Calculated properties

* single Rh adatom on a free-standing h-BN monolayer containing a single B vacancy: r2SCAN+rVV10 (remark: this method missed its lab check) binding energy (at its deepest site, against the free atom, positive if bound) 8.48 eV, energy relative to the free atom (at the transition state for passing through) -5.92 eV, energy relative to bulk Rh (at its deepest site) -2.69 eV, energy relative to bulk Rh (at the transition state for passing through) -0.13 eV, energy relative to an adatom on the pristine sheet (at its deepest site) -7.48 eV, energy relative to an adatom on the pristine sheet (at the transition state for passing through) -4.91 eV
* single Pt atom on freestanding 1T-SnS2 monolayer with one S vacancy in the top S layer: RPBE on r2SCAN+rVV10 geometries (remark: the same calculation in r2SCAN+rVV10 missed its lab check) binding energy (at its deepest site, against the free atom, positive if bound) 5.22 eV, energy relative to the free atom (at the transition state for passing through) -2.99 eV, energy relative to an adatom on the pristine sheet (at its deepest site) -1.30 eV, energy relative to an adatom on the pristine sheet (at the transition state for passing through) 0.93 eV